Calculated properties

1. VNbO$_4$ (Pmma), O$_\text{i}^{0}$ center, 24-atom cell: DFT (PBEsol) electronic density of states near the Fermi level (within about 0.4 eV) 0.355 states/eV per atom, spin polarisation in the vicinity of the Fermi level 41.26 %, net μ$_{spin}$ per cell 4.956 μB, maximum atom-resolved spin moment 1.039 μB
2. Pt$_4$S$_3$Se$_3$Te$_2$ (P1), Sb$_\text{Te}$ center (site 1 of 2), 1 in 4: r2SCAN+D3(BJ)+SOC electronic density of states near the Fermi level (within about 0.4 eV) 0.285 states/eV per atom
3. BCuPd₃Sr (No. 191), V_Cu× center, 36 atoms per supercell: BEEF-vdW electronic density of states near the Fermi level (within about 0.4 eV) 0.303 states/eV per atom
4. LaZnGe (I$\bar{4}$m2): DFT (PBEsol) electronic density of states near the Fermi level (within about 0.4 eV) 0.554 states/eV per atom, polycrystalline shear modulus in the Voigt-Reuss-Hill approximation 55.21 GPa, modulus of elasticity (Hill average) 133.9 GPa, VRH Poisson's ratio 0.213, longitudinal wave velocity of the polycrystalline aggregate 4.692 km/s, transverse acoustic velocity v$_T$ in polycrystalline form 2.834 km/s
5. Hf4TaSe10 (P-3m1): HSE06+D3(BJ) electronic density of states near the Fermi level (within about 0.4 eV) 0.182 states/eV per atom
6. ScZrRuCo (F-43m): BEEF-vdW electronic density of states near the Fermi level (within about 0.4 eV) 0.556 states/eV per atom
7. Ga7Al3 (P-1), Li substituting for Ga (site 4 of 4), 1 in 28: r2SCAN meta-GGA (remark: doubtful: the cells may differ in a second way, such as a distortion that only some of them made, so their differences needn't come from the stated change) electronic density of states near the Fermi level (within about 0.4 eV) 0.338 states/eV per atom
8. trinickel silicide (Pm$\bar{3}$m), Bi$_\text{Si}$ center, 1 in 8: DFT (PBEsol) electronic density of states near the Fermi level (within about 0.4 eV) 0.592 states/eV per atom
9. Ta$_2$W$_2$SSe$_7$ (P3m1), V$_\text{Ta}^{0}$ center (site 1 of 2), 48-atom cell: rVV10 electronic density of states near the Fermi level (within about 0.4 eV) 0.345 states/eV per atom
10. HfTa$_4$VC$_4$ (P2/m), C$_\text{i}^{0}$ center, 30-atom cell: DFT-LDA electronic density of states near the Fermi level (within about 0.4 eV) 0.386 states/eV per atom
11. Ca3Pt8In (Cm), Na substituting for Ca (next to 4 Ca and 12 Pt), 1 in 9: HSEsol electronic density of states near the Fermi level (within about 0.4 eV) 0.337 states/eV per atom
12. Ca$_4$Zn$_3$In (I4/mmm), V$_\text{Zn}^{0}$ center (site 2 of 2), 32-atom cell: DFT-LDA electronic density of states near the Fermi level (within about 0.4 eV) 0.687 states/eV per atom
13. monoclinic Nb$_6$C$_5$ (C2/m), Ta$_\text{Nb}$ center (site 1 of 2), 1 in 18: r2SCAN+SOC electronic density of states near the Fermi level (within about 0.4 eV) 0.336 states/eV per atom
14. SrPd3Ag2 (P6/mmm): DFT (PBEsol) electronic density of states near the Fermi level (within about 0.4 eV) 0.399 states/eV per atom
15. CaTi$_2$O$_4$ (Cmcm), Mg$_\text{Ca}$ center, 1 in 6: GFN1-xTB (tight binding) electronic density of states near the Fermi level (within about 0.4 eV) 0.902 states/eV per atom
16. Sr$_4$Pt$_2$Cd$_6$AlGa$_7$ (I$\bar{4}$2m): r2SCAN meta-GGA electronic density of states near the Fermi level (within about 0.4 eV) 0.424 states/eV per atom